When Mn guest atoms at the symmetric (112̄3)[11̄00] tilt boundary of hcp Ru (with 1.21 solute atoms per square nanometre) is calculated with RPBE (remark: the same calculation in r2SCAN missed its lab check), the segregation energy at the most stable site, relative to the most stable site in bulk Ru (negative = bound) is -0.40 eV.